First-principles data

r2SCAN gives ScRh2Ge2 (#139) a ΔEf of -0.8 eV per atom.
r²SCAN+rVV10 predicts that TlBa5I4 (#87) has a ΔEf of -1.4 eV per atom.
r2SCAN predicts that Sc4NiPdCu2 (R-3m) has a ΔEf of -0.5 eV per atom.
r2SCAN gives LaIrSn2 (Cmcm) a ΔEf of -0.7 eV per atom.
r2SCAN predicts that Pd5Au6Zn (Cmmm) has a ΔEf of -0.2 eV per atom.
r2SCAN gives Ti2Nb8Mo (#12) a ΔEf of 0.0 eV per atom.
r2SCAN gives Sr3InGa (Cmcm) a ΔEf of -0.4 eV per atom.
r2SCAN gives BiCuS (Pnma) a ΔEf of -0.2 eV per atom.
r2SCAN gives La2NbIr4Ge3 (#115) a ΔEf of -0.8 eV per atom.
r2SCAN gives HfZn3 (#63) a ΔEf of -0.2 eV per atom.
r2SCAN gives YMgCuIn (#216) a ΔEf of -0.3 eV per atom.
r2SCAN predicts that Rb2PbSnO4 (Pmn21) has a ΔEf of -1.6 eV per atom.
r2SCAN gives Cu5FeS4 (#6) a ΔEf of -0.3 eV per atom. Measurements on Cu5FeS4 (bornite, Pbca) find a formation enthalpy of -371.6 kJ/mol, or -0.3851 eV/atom (298.15 K).
r2SCAN gives K2Tl2PtO6 (#12) a ΔEf of -1.1 eV per atom.
r2SCAN predicts that CaPd2AsP (#139) has a ΔEf of -0.8 eV per atom.
r²SCAN+rVV10 predicts that Ag2ZnBr2Cl2 (Pmn21) has a ΔEf of -0.8 eV per atom.